a tetragonal CaIrNiP₂(100) slab (I4̄m2) (3.9 Å film) was studied in r2SCAN, where its electronic DOS in a window of about ±0.2 eV centered on the Fermi energy equals 0.621 states/eV per atom.